Simulation summary

At the LAK on r²SCAN geometries level, an O atom (bonded to 1 In, 2 Ga and 1 Zn; 3.39 Å from the defect) at an O vacancy (charge 0; the missing O was bonded to 1 In and 3 Ga; nearest metals Ga at 1.8 Å, Ga at 2.3 Å, Ga at 2.3 Å, In at 2.4 Å and Ga at 3.6 Å) in InGaZnO₄ (amorphous) (remark: such values missed their lab check; a learned potential made the glass; it may ionize in a larger cell) shows a C_Q(¹⁷O) of 2.30 MHz.
At the HSE06 on r²SCAN geometries level, an O atom (bonded to 3 In and 1 Ga; 2.59 Å from the defect) at an O vacancy holding one H (charge -1; as H on metal; the missing O was bonded to 1 In, 2 Ga and 1 Zn; nearest metals Ga at 1.8 Å, In at 2.0 Å, In at 2.2 Å, Zn at 2.5 Å and In at 3.2 Å) in amorphous oxide with a metal composition of In:Ga:Zn = 1:2:1 (remark: such values missed their lab check; a learned potential made the glass; the structure isn't a minimum in HSE06; metals trap two of the electrons, and in HSE06 such forms are almost never as stable as charge +1) shows a C_Q(¹⁷O) of 1.61 MHz.
According to r2SCAN, an O atom (bonded to 4 In; 3.87 Å from the defect) at an O vacancy (charge 0; the missing O was bonded to 3 In; nearest metals In at 1.8 Å, In at 1.9 Å, In at 2.7 Å, Zn at 3.0 Å and Zn at 3.3 Å) in amorphous In-Zn-O with In:Zn = 1:1 (remark: such values missed their lab check; a learned potential made the glass) has a C_Q(¹⁷O) of 1.19 MHz and a η (EFG) of 0.60.
According to LAK on r²SCAN geometries, an O atom (bonded to 1 In and 3 Zn at 1.98 to 2.20 Å) in amorphous oxide with a metal composition of In:Ga:Zn = 3:1:2 (quenched sample no. 3, free of defects) (remark: such values missed their lab check; a learned potential made the glass) has a C_Q(¹⁷O) of -3.07 MHz.
According to LAK on r²SCAN geometries, an O atom (bonded to 1 In, 1 Ga and 2 Zn at 1.88 to 2.21 Å) in amorphous In-Ga-Zn oxide (In:Ga:Zn = 1:3:2) (defect-free, quenched sample 7) (remark: such values missed their lab check; a learned potential made the glass) has a C_Q(¹⁷O) of -2.13 MHz.
At the r2SCAN level, an O atom (bonded to 2 In and 1 Ga at 1.82 to 2.13 Å) in amorphous oxide with a metal composition of In:Ga:Zn = 3:1:1 (quenched sample no. 3, free of defects) (remark: such values missed their lab check; a learned potential made the glass) shows a C_Q(¹⁷O) of 4.20 MHz and a η (EFG) of 0.51.
At the LAK on r²SCAN geometries level, an O atom (bonded to 4 In; 3.09 Å from the defect) at an O vacancy (charge +2; the missing O was bonded to 3 In; nearest metals In at 2.5 Å, In at 2.9 Å, In at 3.2 Å, In at 3.6 Å and In at 3.8 Å) in In₂O₃ (amorphous) (remark: such values missed their lab check; a learned potential made the glass; includes a lasting rearrangement of the glass) shows a C_Q(¹⁷O) of 1.67 MHz.
At the r²SCAN with semicore states level, an O atom (bonded to 1 In and 3 Zn at 1.96 to 2.13 Å) (the lower in coupling of 2 such) in amorphous In-Zn-O with In:Zn = 1:5 (quenched sample no. 2, free of defects) (remark: such values missed their lab check; a learned potential made the glass) shows a C_Q(¹⁷O) of -2.54 MHz.
At the LAK on r²SCAN geometries level, an O atom (bonded to 1 Ga and 2 Zn; 3.40 Å from the defect) at an O vacancy holding one H (charge -1; as H on metal; the missing O was bonded to 3 Ga; nearest metals Ga at 1.4 Å, Ga at 1.6 Å, Ga at 2.2 Å, Ga at 3.4 Å and Zn at 3.4 Å) in amorphous Ga-Zn-O with Ga:Zn = 2:1 (remark: such values missed their lab check; a learned potential made the glass; metals trap two of the electrons, and in HSE06 such forms are almost never as stable as charge +1) shows a C_Q(¹⁷O) of -3.72 MHz.
According to LAK on r²SCAN geometries, an O atom (bonded to 1 Ga and 3 Zn; 3.61 Å from the defect) at an O vacancy (charge 0; the missing O was bonded to 1 Ga and 3 Zn; nearest metals Zn at 2.1 Å, Zn at 2.1 Å, Zn at 2.5 Å, Ga at 2.6 Å and Ga at 3.1 Å) in amorphous oxide with a metal composition of In:Ga:Zn = 1:3:6 (remark: such values missed their lab check; a learned potential made the glass) has a C_Q(¹⁷O) of 2.62 MHz.
According to HSE06 on r²SCAN geometries, an O atom (bonded to 1 In and 3 Zn; 3.44 Å from the defect) at an O vacancy holding two H (charge +2; as one H on metal and a hydroxyl; the missing O was bonded to 2 In and 2 Zn; nearest metals Zn at 1.9 Å, In at 2.0 Å, In at 2.3 Å, Zn at 3.0 Å and Zn at 3.5 Å) in amorphous In-Zn-O with In:Zn = 1:2 (remark: such values missed their lab check; a learned potential made the glass; the sign means little, as η is near 1) has a C_Q(¹⁷O) of 2.74 MHz.
According to r2SCAN, an O atom (bonded to 3 In; 3.45 Å from the defect) at an O vacancy (charge 0; the missing O was bonded to 3 In; nearest metals In at 1.5 Å, In at 1.9 Å, In at 2.6 Å, In at 3.0 Å and In at 3.5 Å) in amorphous In-Ga-Zn oxide (In:Ga:Zn = 10:1:1) (remark: such values missed their lab check; a learned potential made the glass) has a C_Q(¹⁷O) of 5.07 MHz and a η (EFG) of 0.34.
At the r2SCAN level, an O atom (bonded to 2 In and 1 Ga at 1.83 to 2.12 Å) (the lower in coupling of 2 such) in amorphous In-Ga oxide (In:Ga = 1:1) (defect-free, quenched sample 4) (remark: such values missed their lab check; a learned potential made the glass) shows a C_Q(¹⁷O) of 3.27 MHz and a η (EFG) of 0.06.
According to r2SCAN, an O atom (bonded to 2 In, 1 Ga and 1 Zn at 1.89 to 2.28 Å) in amorphous oxide with a metal composition of In:Ga:Zn = 1:1:4 (quenched sample no. 3, free of defects) (remark: such values missed their lab check; a learned potential made the glass; the sign means little, as η is near 1) has a C_Q(¹⁷O) of -2.18 MHz and a η (EFG) of 0.91.
According to LAK on r²SCAN geometries, an O atom (bonded to 3 Ga at 1.88 to 1.99 Å) in amorphous Ga2O3 (defect-free, quenched sample 1) (remark: such values missed their lab check; a learned potential made the glass) has a C_Q(¹⁷O) of -3.08 MHz.
According to LAK on r²SCAN geometries, an O atom (bonded to 1 In and 2 Ga; 2.80 Å from the defect) at an O vacancy holding one H (charge -1; as H on metal; the missing O was bonded to 1 Ga and 2 Zn; nearest metals Zn at 1.6 Å, Ga at 1.6 Å, Zn at 2.2 Å, Zn at 2.6 Å and In at 3.3 Å) in amorphous oxide with a metal composition of In:Ga:Zn = 2:1:1 (remark: such values missed their lab check; a learned potential made the glass; the structure isn't a minimum in HSE06; it may ionize in a larger cell; metals trap two of the electrons, and in HSE06 such forms are almost never as stable as charge +1) has a C_Q(¹⁷O) of 4.90 MHz.
At the r²SCAN with semicore states level, an O atom (bonded to 1 In and 2 Ga at 1.85 to 2.16 Å) in amorphous oxide with a metal composition of In:Ga:Zn = 2:2:1 (quenched sample no. 1, free of defects) (remark: such values missed their lab check; a learned potential made the glass) shows a C_Q(¹⁷O) of 5.55 MHz.
At the LAK on r²SCAN geometries level, an O atom (bonded to 1 In, 1 Ga and 1 Zn; 3.36 Å from the defect) at an O vacancy (charge 0; the missing O was bonded to 2 In, 1 Ga and 1 Zn; nearest metals Ga at 1.8 Å, In at 2.1 Å, In at 2.1 Å, Zn at 2.5 Å and Ga at 3.5 Å) in amorphous In-Ga-Zn oxide (In:Ga:Zn = 5:1:3) (remark: such values missed their lab check; a learned potential made the glass) shows a C_Q(¹⁷O) of 4.71 MHz.
At the LAK on r²SCAN geometries level, an O atom (bonded to 2 In, 1 Ga and 1 Zn; 3.86 Å from the defect) at interstitial H (charge -1; as H on metal; nearest metals Zn at 1.7 Å, Zn at 1.7 Å, Zn at 2.7 Å, In at 2.9 Å and Zn at 3.0 Å) in amorphous oxide with a metal composition of In:Ga:Zn = 1:1:2 (remark: such values missed their lab check; a learned potential made the glass; usually not the lowest form at this charge) shows a C_Q(¹⁷O) of -2.86 MHz.
According to r2SCAN, an O atom (bonded to 2 In, 1 Ga and 1 Zn; 3.15 Å from the defect) at interstitial H (charge -1; as a hydroxyl; nearest metals In at 2.3 Å, Zn at 2.5 Å, In at 2.6 Å, Zn at 2.8 Å and In at 2.9 Å) in amorphous oxide with a metal composition of In:Ga:Zn = 4:2:3 (remark: such values missed their lab check; a learned potential made the glass; metals trap two of the electrons, and in HSE06 such forms are almost never as stable as charge +1; includes a lasting rearrangement of the glass) has a C_Q(¹⁷O) of 2.38 MHz and a η (EFG) of 0.67.
At the r2SCAN level, an O atom (bonded to 1 In and 2 Ga; 3.65 Å from the defect) at an O vacancy holding two H (charge +2; as one H on metal and a hydroxyl; the missing O was bonded to 1 In and 2 Zn; nearest metals Zn at 1.9 Å, In at 2.2 Å, Zn at 2.4 Å, In at 3.1 Å and Zn at 3.6 Å) in amorphous oxide with a metal composition of In:Ga:Zn = 2:1:3 (remark: such values missed their lab check; a learned potential made the glass) shows a C_Q(¹⁷O) of 5.13 MHz and a η (EFG) of 0.53.
At the r2SCAN level, an O atom (bonded to 2 Ga and 2 Zn at 1.88 to 2.12 Å) in amorphous oxide with a metal composition of In:Ga:Zn = 2:1:2 (quenched sample no. 2, free of defects) (remark: such values missed their lab check; a learned potential made the glass) shows a C_Q(¹⁷O) of -3.00 MHz and a η (EFG) of 0.50.
At the r2SCAN level, an O atom (bonded to 3 In; 3.35 Å from the defect) at an O vacancy (charge 0; the missing O was bonded to 3 In and 1 Zn; nearest metals In at 1.7 Å, In at 2.1 Å, Zn at 2.3 Å, In at 2.4 Å and Zn at 3.3 Å) in amorphous oxide with a metal composition of In:Ga:Zn = 4:1:1 (remark: such values missed their lab check; a learned potential made the glass; it may ionize in a larger cell) shows a C_Q(¹⁷O) of 5.94 MHz and a η (EFG) of 0.36.